Simulation summary

| Crystal | Space group | System | Functional | Result |
|---|---|---|---|---|
| tetragonal YRh₂GaSi | P4/nmm | neutral interstitial Ga, periodic cell with 30 atoms | r2SCAN | largest host-atom relaxation distance 0.984 angstrom |
| hexagonal Ni₇Sn | P-6m2 | Pt incorporated on the Ni sublattice (site 1 of 3), on 1 of 21 sublattice sites | r2SCAN | substitutional energy -0.6 eV |
| monoclinic TiS₃ | P2₁/m | I incorporated on the S sublattice (site 1 of 3), 4.17% I doping | LDA | theoretical E_LUMO − E_HOMO 0.000 eV |
| rhombohedral Hg₂Zn₃Se₄Te | R3m | - | HSE03 | theoretical band gap 0.5 eV |
| tetragonal K₂CdGeSe₄ | I-42m | (100) surface plane, film 4.0 angstroms in thickness | MACE-MPA-0 (machine-learned potential) | specific surface energy 0.2 J/m^2 |
| Na2HSI | P21/m | Cl substituting for S, 1 in 8 | LDA | net spin magnetisation per cell 1.002 μB |
| orthorhombic Sn₂HfZrS₆ | Pmc2₁ | - | PET-OMAD-S (machine-learned potential) | Voigt–Reuss–Hill shear modulus 18.53 GPa; polycrystalline Young's modulus (Hill) 45.62 GPa; highest phonon frequency at q = 0 for the cell used in the calculation 323.8 1/cm; energy relative to the composition-weighted average of SnZrS₃ and SnHfS₃ in their Pnma forms 0.092 meV atom⁻¹; Poisson's ratio νH in the Hill approximation 0.231; longitudinal sound velocity vl (polycrystalline) 3.237 km s⁻¹ |
| Y4ScSe4 | I4/m | - | SCAN+rVV10 | density of electronic states g(E) within roughly 0.2 eV on either side of the Fermi level 0.702 states/eV per atom |
| cubic perovskite SrSiO₃ | - | Ir incorporated on the Si sublattice, on 1 of 8 sublattice sites | DD-PBE0 | theoretical widest band gap in the vicinity of the Fermi level 2.553 eV; net spin magnetisation per cell 1 μB |
| Mg9La16Y2 | Cm | far pair | BEEF-vdW | density of electronic states g(E) within roughly 0.4 eV on either side of the Fermi level 1.326 states/eV per atom |
| orthorhombic La₃Ag₃Ga₆AlIn₂ | F222 | - | MACE-MPA-0 (machine-learned potential) | enthalpy of formation -0.5 eV per atom |
| cubic Nb₆WAl | Pm-3 | - | r²SCAN+SOC | density of electronic states g(E) within roughly 0.4 eV on either side of the Fermi level 0.801 states/eV per atom |